Calculated properties

r2SCAN+rVV10 gives a surface Mo atom (bonded to 10 Mo, and to 3 C of the adsorbate; 0.1 Å above the adsorbate-free surface's top heavy atom) beside intact adsorbed acetylacetone (enol) on bare (110)-oriented molybdenum surface (coverage 0.89 per nm²) a shortest Mo–Mo bond of 2.71 Å, a largest bond length d(Mo–Mo) of 3.22 Å, a d_min(Mo_surf–C_ads) of 2.22 Å and a Mo-C bond length to adsorbate (max) of 2.52 Å.